DFT results

C₂N₂O₆S₂ (#15) by HISS (remark: doubtful) => electron effective mass 4.27 m0
Li₃SbS₃ (#148), biaxial ε∥ = +1%, (0001) plane by r²SCAN => electron effective mass 0.94 m0
ZrSrN₂ (#122), P = 4.5 GPa by r²SCAN => electron effective mass 0.67 m0
C₈H₁₂S₄ (#2), P = 3 GPa by HSE06+D3 => electron effective mass 1.63 m0
CdAl2Te4 (P-42m) by r²SCAN+rVV10 => electron effective mass 0.22 m0
Al₃In₂P₅ (#160), biaxial ε∥ = +2%, (0001) plane by GGA-PBEsol => electron effective mass 0.37 m0
Zn₅CdSe₄Te₂ (#157), +1.6% equibiaxial strain in (0001), other strain components zero by GGA-PBEsol => electron effective mass 0.08 m0
ZnSnPb₂S₄ (#6), P = 2 GPa by MS0 => electron effective mass 0.50 m0